{"formula": "Zn4C4PN7", "sg": "P1", "xc": "hybrid DFT (HSE06)", "ΔH_mix relative to ZnCN2 (I-42d) and ZnCP2 (I-42d) [meV/atom]": 20.52}